compound, space group, system, theory, result
tetragonal RbCuS, No. 139, I-4m2 symmetry prior to optimization, r2SCAN+D4, static k value 5.8
monoclinic Si6GeCSn4, No. 5, -, PBEsol, DOS within ~0.4 eV of EF 0.160 states/eV per atom